Compound & Symmetry & Case & Functional & Result & measured \\
\hline
ScB4 & #127 & - & r2SCAN & net spin moment 0.00 μB per atom & - \\
Sc12Ni5In & #71 & - & r2SCAN & atomic volume 19.7 Å^3/atom & - \\
LaTiN2(101) & #129 & - & r2SCAN & surface energy per unit area 1.30 J/m^2 & - \\
cubic BaF2(331) & - & - & r2SCAN & surface energy per unit area 0.45 J/m^2 & BaF2 (Fm-3m): surface energy 0.28 J/m² (experimental) \\
Hf2Zr2Mn6InGa & #164 & - & r2SCAN & E_hull (compound itself excluded from the hull) 40 meV/atom; electronic density of states at the Fermi level N(EF) 0.78 per eV per atom & - \\
Mg7NiMn6O14 & #148 & double counting: following, bands: pbesol, kelvin: 600 & PBEsol+DMFT at 600 K & spectral weight on magnetic ions normalised to the total at the poorer edge of the DMFT energy gap, assigned 0 if there is no gap or a broad band sets it 0.00 % & - \\
Mn2Si4O11 & P-1 & - & r2SCAN+U+rVV10 & mass per unit volume 2.86 g/cc; E_hull (compound itself excluded from the hull) 123 meV/atom & - \\
Li3NbO4 & I-43m & element: Li & r2SCAN & average binding energy per Li atom in the voids -0.22 eV; mean lithium intercalation potential -0.22 V; volume expansion upon Li insertion 12.3 %; inserted Li per f.u. 1.5; energy above the convex hull of competing phases when fully loaded with lithium 141 meV/atom & - \\
NaLuGe & Pnma & - & r2SCAN & formation energy from the elements -0.48 eV/atom & - \\
Ag2BiIO6 & C2/m & - & AFQMC on the volume (with the RPA's size correction) & bulk modulus K calculated with AFQMC 133 GPa; V0 (AFQMC) 13.47 Å^3/atom; relative AFQMC correction to the equilibrium volume 0.8 % & - \\
NaRh2NbO6 & Pnma & - & r2SCAN+rVV10 & mass per unit volume 6.18 g/cc; E_hull (compound itself excluded from the hull) 40 meV/atom; cohesive energy (E_coh) 5.49 eV/atom & - \\
CuCo2FeO5 & #8 & - & r2SCAN+U & maximum atomic magnetic moment μ_max 3.84 μ_B; magnetization 0.00 T; E(lowest non-FM order) − E(FM) -26 meV per magnetic atom & - \\
Cd3IrO6 & #167 & - & r2SCAN & formation energy from the elements -0.99 eV/atom & - \\
IrBiSb & #14 & - & r2SCAN & theoretical band gap Eg 0.07 eV & - \\
TiV3S4 & #164 & - & r2SCAN & maximum atomic magnetic moment μ_max 2.22 μ_B; magnetization 0.00 T & - \\
MAB phase Mn2AlB2 & - & - & r2SCAN & net spin moment 0.00 μB per atom & - \\